First-principles data

At the BEEF-vdW on rev-vdW-DF2 geometries level, an ordered monolayer of the carboxylic acid C12H24O3 (R-COOH → RCOO* + H*, R = 11-hydroxyundecyl, H* on a surface anion) on adsorbate-free anatase TiO2(101) (areal density 3.45 nm⁻², 2-molecule supercell) (remark: this kind of calculation missed its lab check; such changes were mostly too negative) shows a coating-induced vacuum level shift without band bending of -2.06 eV.
According to r²SCAN+rVV10 on rev-vdW-DF2 geometries, an ordered monolayer of the thiol C6H5F9S (R-SH → RS* + ½ H2, R = 1H,1H,2H,2H-perfluorohexyl) on bare Rh(111) (2.3 molecules per nm², 1 per cell) (remark: this kind of calculation missed its lab check; such changes were mostly too negative) has a coating-induced work function change of -0.05 eV.
According to BEEF-vdW on rev-vdW-DF2 geometries, an ordered monolayer of the carboxylic acid C7H5F9O2 (R-COOH → RCOO* + ½ H2, R = 1H,1H,2H,2H-perfluorohexyl) on clean Ta(110) (areal density 3.26 nm⁻², 1-molecule supercell) (remark: this kind of calculation missed its lab check; such changes were mostly too negative; a carboxylate has bent over, and binds through its carbon too) has a coating-induced work function change of 0.47 eV.
At the optB88-vdW on rev-vdW-DF2 geometries level, an ordered monolayer of the phosphonic acid C18H39O3P (R-PO(OH)2 → RPO3* + H2, R = octadecyl) on bare Al(111) (4.84 molecules per nm², 1 per cell) (remark: this kind of calculation missed its lab check; such changes were mostly too negative; noisy by about 0.05 eV; a thicker slab binds a little more weakly; the molecules pull a cation off the surface, and may etch it) shows a coating-induced work function change of -1.75 eV.
At the rev-vdW-DF2 level, an ordered monolayer of the phosphonic acid C11H25O4P (R-PO(OH)2 → RPO3H* + ½ H2, R = 11-hydroxyundecyl) on clean Pt(111) (areal density 3.75 nm⁻², 1-molecule supercell) (remark: this kind of calculation missed its lab check; such changes were mostly too negative) shows a coating-induced work function change of -1.34 eV.